Calculated properties

crystal  space group  theory  remark  energy of mixing ΔE_mix (reference states: TaB2 and VB2, both in space group P6/mmm) [meV atom⁻¹]
TaV2B6  R-3m  PBE  doubtful: it includes the strain energy of another functional's geometry  17.59